Q: What does r²SCAN give for the (110) surface plane of FeTaZr2 (P4mm) (6.6 Å slab)?
A: The DOS near EF (about ±0.2 eV) is 0.846 states/eV per atom, the degree of spin polarisation around EF is -20.67 % and the largest local spin magnetic moment μ_spin is 2.120 μB.